[rev-vdW-DF2] SiSe (space group No. 186): relative total energy (Cmc21 phase taken as zero) = 487.6 meV atom⁻¹